PBEsol gives a Fe_Ni center in LaRh2NiB in No. 10 (1/6 substitution) a substitution energy of 0.82 eV.
r²SCAN gives a Co_Al center in WAlO4 in No. 12 (12.5% Co-doped) (remark: doubtful: the cells may differ in a second way, such as a distortion that only some of them made, so their differences needn't come from the stated change) a lattice constant a of 9.149 Å, a lattice constant b of 5.695 Å, a lattice constant c of 4.575 Å, a mean distance from the doped site to its 6 nearest neighbours of 1.883 Å and a change in volume per atom of 0.262 %.
r2SCAN+D3(BJ) gives HfZr2S2Te3Se in No. 8 a formation energy of -1.39 eV/atom.
r²SCAN gives a neutral Ca vacancy in CaScS2 in R-3m (28-atom cell) a mean outward shift of the defect site's first shell of neighbours of 0.034 Å and a largest shift of a host atom of 0.065 Å.